We ran r2SCAN+rVV10 on the (102) surface plane of Na$_2$AsTe$_2$ (P2$_1$2$_1$2$_1$) and found that its surface energy per unit area is 0.33 J m⁻². When ZrOTe (P4/nmm) is calculated with r2SCAN+rVV10, the highest directional κ$_L$ at 300 K (r2SCAN+vdW) is 13.6 W m⁻¹ K⁻¹. When the (001) surface of Sr3AlP3 (Cmce) is calculated with r2SCAN+rVV10, the E$_{vac}$ − E$_{VBM}$ is 3.53 eV. When YPt$_2$Zn$_4$ intermetallic (I4/mmm) is calculated with DFT-r2SCAN, the compression modulus is 141 GPa. We ran r2SCAN+U on the thallium molybdenum fluoride TlMoF$_4$ (C2/c) and found that its cell volume per atom is 16.5 Å^3/atom. When PtAg$_7$ intermetallic (Fm$\bar{3}$m) is calculated with DFT-r2SCAN, the total magnetic moment per atom is 0.00 μB per atom. We ran DFT-r2SCAN on the zirconium nitride Zr$_2$N (P4$_2$/mnm) and found that its compression modulus is 184 GPa. When the (110) surface plane of MnFeGa$_2$ intermetallic (P4/mmm) is calculated with r2SCAN+rVV10, the surface energy per unit area is 1.84 J m⁻². We ran DFT-r2SCAN on the (110) surface plane of Ni$_5$Os$_2$ intermetallic (C2/c) (no spin) and found that its surface energy per unit area is 2.74 J m⁻². We ran HSE06 with spin-orbit coupling on the calcium gold germanide Ca$_3$AuGe$_3$ (C2/m) and found that its log10 of the conduction electron concentration in cm⁻³ at 300 K (HSE06) is 21.4. We ran PBEsol-1/2 on double perovskite La$_2$MgTiO$_6$ and found that its offset of the smallest direct gap above the band gap calculated with PBEsol-1/2 is 0.01 eV. We ran DFT-r2SCAN on BaSbAs (P2$_1$/m) and found that its formation enthalpy is -0.94 eV atom⁻¹. We ran DFT-PBEsol on the zirconium tantalum carbide Zr$_4$TaC$_4$ (I4/m) (wavelength: 633, thickness: 10) and found that its smallest eigenvalue of the plasma frequency tensor is 3.36 eV, its ω$_p$,mid/ω$_p$,max (principal values) is 1, its spectral reflectance at 633 nm is 46 %, its −ε$_1$/ε$_2$ at 633 nm is 0.00, its L* is 73 and its a* is 3. When AgHg2GaSe2S2 (Cm) is calculated with r2SCAN+rVV10, the rigidity modulus is 14 GPa and the elastic modulus (E) is 38 GPa. We ran DFT-r2SCAN on the (0001) surface plane of Fe$_3$Ni intermetallic (P6$_3$/mmc) and found that its surface energy per unit area is 2.18 J m⁻². We ran DFT-r2SCAN on the copper magnesium tin sulfide Cu$_2$MgSnS$_4$ (I$\bar{4}$2m) and found that its calculated direct band gap is 0.62 eV. Measurements on it find a band gap of 1.6 eV. We ran DFT-HSE06 on HgGa$_4$As$_4$Se (R3m) and found that its maximum directional lattice thermal conductivity κ$_{lat}$ at T = 300 K (BTE with HSE06 force constants) is 7.46 W m⁻¹ K⁻¹. We ran isotropic Eliashberg theory in r2SCAN on Lu3Pd4 (R-3) and found that its r2SCAN superconducting transition temperature from isotropic Eliashberg theory is 0.0 K. We ran G₀W₀@r2SCAN (with r2SCAN's spin-orbit coupling added) on Ag$_2$Al$_2$TeS$_3$ (C2) and found that its calculated lowest direct energy gap at the G0W0 level including spin–orbit interaction is 2.93 eV and its lowest direct bandgap relative to the fundamental bandgap (one-shot GW with spin-orbit interaction) is 0.05 eV. When ordered HgSe$_{0.8}$S$_{0.2}$ (R3m) is calculated with DFT-r2SCAN, the formation enthalpy is -0.24 eV atom⁻¹. We ran r2SCAN+U, with HSE06's ε∞ on Ni$_2$FeSbO$_6$ (R3) and found that its maximum phonon frequency ω$_{max}$ at Γ (with NAC) is 713 1/cm. We ran r2SCAN, with independent particles on the titanium niobium carbide Ti$_3$Nb$_2$C$_4$ (C2/m) and found that its thin-film extinction coefficient (k) at λ = 365 nm is 2.40 and its refractive index n of the film at 365 nm is 2.92. We ran the Boltzmann equation for a metal (on r2SCAN's electron-phonon coupling, with PBEsol's spin-orbit correction) on Sr$_2$PtCu intermetallic (P2$_1$/m) and found that its electron λ$_{mfp}$ (300 K, r2SCAN, any SOC correction applied) is 17.1 nm, its phonon contribution to the electrical resistivity at 300 K at the r2SCAN level, with any spin-orbit coupling (SOC) correction included is 17.17 micro-ohm cm, its electrical resistivity of a square nanowire 8 nm wide at 300 K (r2SCAN, with any SOC correction) is 22.0 micro-ohm cm, its Drude relaxation time at 300 K (r2SCAN, with any spin-orbit correction) is 27.6 fs, its r2SCAN electrical resistivity anisotropy ratio (max/min, including any SOC correction) is 3.36 and its electrical resistivity due to phonon scattering at 300 K in the direction of highest conductivity (r²SCAN plus any spin-orbit coupling correction) is 10.47 micro-ohm cm. When Nb5Se4 (I4/m) is calculated with phonons alone in PBEsol, at 300 K, the electron mean free path at 300 K is 3.4 nm.